DFT results

## β-germanium nitride, -0.75% uniaxial strain parallel to [1-100]
GGA-PBEsol results
volume: 12.3 Å³ per atom

## 1T-TiSSe (P3m1)
rev-vdW-DF2 results
volume: 20.2 Å³ per atom